Simulation summary

amorphous In-Zn oxide (In:Zn = 2:1), In atom (neighbours O at 2.09, 2.12, 2.19, 2.21, 2.26 and 2.52 Å; nearest metal Zn at 3.13 Å; 6.17 Å from the defect) at an O vacancy holding one H (charge 0; as H on metal; the missing O was bonded to 2 In and 2 Zn; nearest metals Zn at 1.8 Å, Zn at 2.1 Å, In at 2.5 Å, In at 2.8 Å and In at 3.1 Å) by LAK on r²SCAN geometries (remark: not checked against measurements; a learned potential made the glass; it may ionize in a larger cell; the isotropic part lacks core polarization; this form is never the stable one in HSE06) → ¹¹⁵In isotropic hyperfine coupling constant 59.8 MHz, smallest-magnitude eigenvalue of the In-115 hyperfine matrix 58.4 MHz, principal hyperfine parameter A_ii of ¹¹⁵In (second largest in magnitude) 58.6 MHz, principal ¹¹⁵In hyperfine coupling constant of greatest magnitude 62.6 MHz
α-cristobalite SiO2(101) at 4.9 OCH3/nm², etch step (*O)3Si(OCH3) + H2O(g) → (*O)2Si(OCH3)(OH) + *OH (H2O breaking the Si-O back bond), 1.63 nm² supercell by rev-vdW-DF2//r²SCAN+rVV10 (remark: not checked against measurements) → reactant adsorption energy (negative if bound) -0.39 eV, reaction energy ΔE_r (product relative to isolated reactants) 0.24 eV, product energy relative to the separated reactants at the best site found 0.09 eV